Formula & Space group & Theory & Result \\
\hline
hexagonal Mg$_{2}$IrSb & P6$_{3}$/mmc, #194 & DFT (r2SCAN) & mean atoms-in-molecules (AIM) charge on Mg 1.57 e; mean atoms-in-molecules (AIM) charge on Ir -2.81 e; mean atoms-in-molecules (AIM) charge on Sb -0.33 e \\
orthorhombic SrLaMg$_{4}$Pt$_{2}$ & Amm2, #38 & DFT (r2SCAN) & mean atoms-in-molecules (AIM) charge on Sr 1.26 e; mean atoms-in-molecules (AIM) charge on La 1.23 e; mean atoms-in-molecules (AIM) charge on Mg 1.04 e; mean atoms-in-molecules (AIM) charge on Pt -3.32 e \\
VZn3 & P4/mmm & DFT (r2SCAN) & mean atoms-in-molecules (AIM) charge on V 0.86 e; mean atoms-in-molecules (AIM) charge on Zn -0.29 e \\
orthorhombic Ba$_{6}$MgZn$_{5}$ & Cmmm, #65 & DFT (r2SCAN) & mean atoms-in-molecules (AIM) charge on Ba 1.01 e; mean atoms-in-molecules (AIM) charge on Mg -0.58 e; mean atoms-in-molecules (AIM) charge on Zn -1.10 e \\